Simulation summary

Task: estimate the r2SCAN meta-GGA result for AlHg2CuTe4 in I-4.
Answer: ΔEf -0.3 eV per atom

Task: estimate the HSE06 hybrid DFT result for Sb2TeSe2 in R3m.
Answer: computed smallest direct gap 0.64 eV

Q: What does r2SCAN meta-GGA give for Pd12LaB6 in Cmc21?
A: The elongation of the Wulff polyhedron is 1.02, the ECS flatness is 1.028, the surface area fraction of the dominant form on the equilibrium crystal shape is 14 %, the Wulff-averaged surface energy is 1.49 J m-2, the formation energy of a 5 nm nanoparticle is -0.180 eV per atom and the Wadell sphericity of the Wulff polyhedron is 0.97.

Q: What does r2SCAN+rVV10 give for CdZrTeO6 in P312?
A: The net spin moment is 0.0 Bohr magnetons per atom.

Q: What does r2SCAN+rVV10 give for the (210) surface of Cd3BeSe4 in P-43m?
A: The surface energy per unit area is 0.7 J m-2.

Task: estimate the r2SCAN meta-GGA result for In3Rh in P42/mnm.
Answer: atomic volume 22 Å³/atom

Task: estimate the r2SCAN+rVV10 result for LiAsF6 in R-3.
Answer: K0 29 GPa

Task: estimate the r2SCAN meta-GGA result for LiBO2 in I-42d.
Answer: K0 172 GPa